Simulation summary

Task: estimate the rev-vdW-DF2//r²SCAN+rVV10 result for the etch step (*Ge)2(*GeF)SiF + F2(g) → (*Ge)2SiF2 + *GeF2 (F2 breaking the Si-Ge dimer bond) on Si0.5Ge0.5(100)-(2×1) surface, each dimer atom capped by one F (1.22 nm² cell, Si site starting with one 1.59 Å bond to F and 2.38, 2.39 and 2.46 Å bonds to Ge) (remark: not checked against measurements; one random arrangement of the alloy).
Answer: energy change from the separated reactants to the product -7.20 eV

Task: estimate the rev-vdW-DF2//r²SCAN+rVV10 result for the reaction O-H* + TiCl4 → O-TiCl3* + HCl at a full inhibitor layer of acetic acid (bound by AcOH + OH* → C2H3O2* + H2O; 3.4 per nm²), less one molecule per cell, on OH-terminated amorphous SiO2 (4.1 OH nm⁻²) (supercell area of 1.45 nm²) (remark: not checked against measurements; one patch of a glass that a learned potential made; the slab has a lower form).
Answer: ETS relative to the separated reactants 0.24 eV, Ea from the adsorbed state 0.91 eV, reaction energy to the adsorbed products, relative to the separated reactants -0.38 eV and overall reaction energy, separated reactants to separated products -0.03 eV

Task: estimate the harmonic transition-state theory on optB88-vdW//rev-vdW-DF2 result for IrH(PF3)4(a) → Ir(PF3)4(a) + H(a) on IrAl(110)-Al/Ir (remark: the same calculation in rev-vdW-DF2 missed its lab check on barriers; no saddle, as the path falls straight to the products; further bonds break past the saddle).
Answer: decadic logarithm of the forward rate coefficient in s⁻¹ at 200 °C 7.7, decadic logarithm of the forward rate coefficient in s⁻¹ at 300 °C 8.6, decadic logarithm of the forward rate coefficient in s⁻¹ at 400 °C 9.2, log10(k_rev/s⁻¹) at 300 °C, per site at unit coverages 0.4 and log10 γ at 300 °C, γ = reaction probability per gas-surface collision -2.8

Task: estimate the HSE06 (relaxed in HSE06) result for O_i in a-In2O3 (at a site where it rests at charge 0 as a peroxide ion, with O bonded to In at 2.23 Å, In at 2.31 Å, In at 2.49 Å, and O bonded to In at 2.16 Å, In at 2.43 Å, Fermi level at the conduction band minimum, against ½O2) (remark: a learned potential made the glass; not checked against measurements, and a related check on crystals missed; one site in one model).
Answer: ΔEf (charge 0) 1.11 eV, ΔEf (charge -1) 0.96 eV and ΔEf (charge -2) 0.14 eV

Q: What does HSE06 on r²SCAN geometries give for an O atom (bonded to 4 Zn; 3.07 Å from the defect) at an O vacancy holding one H (charge +1; as H on metal; the missing O was bonded to 3 In and 1 Zn; nearest metals Zn at 2.0 Å, In at 2.2 Å, In at 2.2 Å, In at 2.7 Å and Zn at 3.3 Å) in amorphous In-Zn oxide (In:Zn = 1:1) (remark: such values missed their lab check; a learned potential made the glass)?
A: The ¹⁷O quadrupole coupling C_Q (eQV_zz/h) is 2.82 MHz.

Q: What does PBEsol ΔSCF on r²SCAN+rVV10 geometries give for a Ru atom (bonded to 10 C, and to In of the surface) of intact adsorbed RuCp2 on bare non-crystalline InGaZnO4 (at a coverage of 0.86/nm²) (remark: its lab check passed, but had no case like this; one small patch, and a learned potential made the glass; its calibration, in a metal, may not carry over; a bond of the surface opens; less sure for a transition metal in a compound)?
A: The Ru 3d5/2 core-electron binding energy (CEBE) from the adsorbate-free substrate's vacuum level on a scale anchored to one measured line is 287.24 eV.

Q: What does ωB97M-V//ωB97X-D3(BJ) give for the gas-phase dissociation Zr(MeCp)2Me(OMe)⁻ → Zr(MeCp)2(OMe)⁻ + CH3 (remark: not checked against measurements; the ion is at best metastable)?
A: The dissociation energy D_0 is 2.43 eV.

Task: estimate the PBEsol result for polar orthorhombic (Pca21) ZrO2 with Nb on 12.5% of the cation sites and compensating vacancies on 3.12% of the cation sites (stress-free, one quasi-random Zr27Nb4O64 cell).
Answer: mean strain-clamped static permittivity, electronic plus ionic 28.9, εaa(0) at fixed strain, a being the long axis 24.5, κ along b (static, fixed strain) 29.8 and clamped static relative permittivity along the polar axis c 32.5

Task: estimate the r2SCAN result for an H atom (neighbours In at 1.85 Å (which has 4 O), In at 2.01 Å (4 O); nearest O at 2.58 and 2.63 Å) at an O vacancy holding one H (charge +1; as H on metal; the missing O was bonded to 4 In; nearest metals In at 2.2 Å, In at 2.2 Å, In at 2.5 Å, In at 3.1 Å and Zn at 3.4 Å) in amorphous InGaZnO_x (In/Ga/Zn molar ratio 10/1/1) (remark: such values missed their lab check, which had only other elements; a learned potential made the glass).
Answer: nuclear quadrupole coupling constant C_Q of ²H 0.051 MHz and asymmetry parameter of the nuclear quadrupole interaction 0.41

Task: estimate the DD-r²SCAN result for In on Ga's site next to a vacancy of N in wurtzite GaN in P63mc (net spin 0 μB at charge +3 and 1 μB at charge +2).
Answer: mass-weighted displacement ΔQ between charge states +3 and +2 4.56 amu^½ Å and maximum ionic displacement between the +3 and +2 charge states 0.35 Å

Q: What does transition-state theory on rev-vdW-DF2//r²SCAN+rVV10 give for the reaction N-H* + Ge2H6 → N-GeH2(GeH3)* + H2 on a-Si3N4 slab terminated by NH2 (4.3 nm⁻²) and NH (4.3 nm⁻²) (lateral cell area 1.16 nm², under 10 Pa of gas) (remark: this method missed its lab check on sticking probabilities; its edge-sharing tetrahedra may be unusually reactive; one patch of a glass that a learned potential made; the slab has a lower form; with estimated vibrations)?
A: The log k (base 10, k in s⁻¹) for the surface reaction from the adsorbed state at 250 °C is -3.5.

Task: estimate the DLPNO-CCSD(T)/CBS//B3LYP-D4 plus ωB97M-V/SMD solvation result for the aqueous cleavage of the In-P bond of In(OH)2(H2O)-PH2 (a cluster model of InP) by HF (no further explicit waters, etchant at 1 mol/L, an alternative to the lowest path found, a path on which the metal first binds the new group) (remark: this method missed its lab check; the metal has fewer neighbors than in many solids, so may react far more easily than its film; the metal may hold too few waters; ωB97M-V's barriers on metals are below measured ones).
Answer: Δ‡G at 25 °C (greatest increase from the reactants or any preceding local minimum) 106.8 kJ mol⁻¹

Q: What does r²SCAN-D4//PBE0-D3(BJ) give for the gas-phase reaction CF2CCHC(CF2)OH → CF2CCCCF2 + H2O (remark: not checked against measurements)?
A: The ΔH_298K of reaction is 112.6 kJ mol⁻¹.

Task: estimate the PBEsol ΔSCF on r²SCAN+rVV10 geometries result for a surface Ir atom (bonded to 9 Ir, and to Mg of the adsorbate; level with the adsorbate-free surface's top heavy atom; one of 2 alike) beside intact adsorbed MgCp2 on pristine iridium (111) substrate (at a coverage of 0.98/nm²) (remark: its lab check passed, but had no case like this; partly dissociated, with a bond stretched by over 18%).
Answer: Ir 4f7/2 binding energy (referenced to the Fermi level, calibrated to one measured line) 60.28 eV and Ir 4f7/2 relative binding energy (substrate line set to zero) -0.53 eV

Task: estimate the PBEsol (partly with r²SCAN force constants) + T-matrix and Boltzmann transport result for a F substitutional on O (F_O) in corundum-type Ga2O3 ([defect] = 1×10²⁰ cm⁻³, q = +1, ignoring scattering from mobile carriers) (remark: the same calculation in r2SCAN missed its lab check on dopants that give free carriers; the defect's scattering is probably a little low).
Answer: average rate of phonon scattering by defects at 1.5 THz 0.35 ns⁻¹, average rate of phonon scattering by defects at 2 THz 1.2 ns⁻¹, average rate of phonon scattering by defects at 3 THz 7.1 ns⁻¹, average rate of phonon scattering by defects at 4 THz 22 ns⁻¹, average rate of phonon scattering by defects at 6 THz 31 ns⁻¹ and average rate of phonon scattering by defects at 8 THz 52 ns⁻¹

Q: What does scalar-relativistic r²SCAN give for an isolated pair of neutral Ar and Te atoms (lowest electronic state found)?
A: The energy of the next electron configuration found above the lowest at 2.4 Å separation is 0.21 eV, the energy of the next electron configuration found above the lowest at 2.6 Å separation is 0.41 eV, the energy of the next electron configuration found above the lowest at 2.8 Å separation is 0.64 eV, the energy of the next electron configuration found above the lowest at 3 Å separation is 0.39 eV, the energy of the next electron configuration found above the lowest at 3.25 Å separation is 0.21 eV and the energy of the next electron configuration found above the lowest at 3.5 Å separation is 0.11 eV.

Q: What does HSE06 give for interstitial H in rhombohedral Sb2Te3 in R-3m (with the pure elements as reservoirs) (remark: an unsure finite-size correction; a lower state may be missing; not checked against measurements)?
A: The defect formation enthalpy with the Fermi energy at midgap is 0.81 eV, the thermodynamically stable charge state at EF = E_VBM + Eg/2 is -1 e, the E_form at the VBM (q = +1) is 0.84 eV and the E_form at the VBM (q = -1) is 1.02 eV.

Task: estimate the harmonic transition-state theory on optB88-vdW//rev-vdW-DF2 result for the reaction SiH2SiH2* → 2 SiH2* on Si-terminated TiSi(210) (axes b < c < a) (remark: the same calculation in rev-vdW-DF2 missed its lab check on barriers; the saddle has no imaginary mode on a rigid slab).
Answer: decadic logarithm of the forward rate coefficient in s⁻¹ at 200 °C 4.9, decadic logarithm of the forward rate coefficient in s⁻¹ at 300 °C 6.3, decadic logarithm of the forward rate coefficient in s⁻¹ at 400 °C 7.4 and log10(k_rev/s⁻¹) at 300 °C, per site at unit coverages 9.2

Q: What does PBE0-D3(BJ) give for the gas-phase reaction PtMe2(cod) → PtMe(cod) + Me (cod: 1,5-cyclooctadiene)?
A: The Pt-C bond distance to the departing ligand in the reactant complex is 2.052 Å, the cumulative Wiberg-Mayer bond order of the leaving ligand to the remaining fragment is 0.70, the inverse compliance constant of the breaking bond is 246 N/m, the total Bader charge of the departing ligand in the reactant complex is -0.25 e and the De to unrelaxed fragments is 350 kJ mol⁻¹.

Q: What does PBE0-D3(BJ)//ωB97X-D3(BJ) give for I atom loss from gaseous TeI4 to form TeI3 (remark: not checked against measurements)?
A: The bond strength (BDE, 0 K) is 1.15 eV.

Q: What does r²SCAN-D4//ωB97X-D3(BJ) give for the Ta⁺ + OH⁻ ion-pair channel in electron collisions with gas-phase Ta(OH) (remark: not checked against measurements; an atom's spin-orbit lowering may be too small)?
A: The 0 K thermochemical threshold energy is 10.40 eV.

Task: estimate the RPBE ΔSCF on r²SCAN+rVV10 geometries result for an F atom (bonded to Si, and to Ti of the surface; one of 2 alike) of intact adsorbed SiF4 on clean C54-TiSi2(001) (at a coverage of 0.64/nm²) (remark: not checked against measurements; the thin slab distorts; the surface is metastable, as it has a lower form; a bond of the surface opens).
Answer: F 1s binding energy plus the adsorbate-free surface's work function minus the 1s binding energy of F bonded to Si in gaseous SiF4 -5.04 eV

Q: What does r²SCAN-D4/SMD//B3LYP-D4 give for the reaction HCl + [In(OH)3(NH2)]⁻ = NH3 + [InCl(OH)3]⁻ (aqueous, as written) (solutes in molecular (undissociated) form, 1 M in pure water, implicit solvation only) (remark: checked against only a few measurements)?
A: The Gibbs free energy of reaction at 25 °C is -146.5 kJ mol⁻¹.

Task: estimate the r²SCAN on r²SCAN+rVV10 geometries result for an O atom (bonded to 2 O) of intact adsorbed O3 on pristine TiN(100) (at a coverage of 0.86/nm²) (remark: at best metastable, as a reacted form is lower).
Answer: ground-state q_Bader(O) -0.04 e, Bader charge of O with the core hole (hole charge included) -0.05 e and screening electrons gained by the adsorbate with the core hole (Bader count, which overstates charge transfer) 0.90